Co3Al4 (space group R3m), (11-20) surface, 4.1 Å film by DFT (PBEsol) -> magnetization M 0.55 Bohr magnetons per atom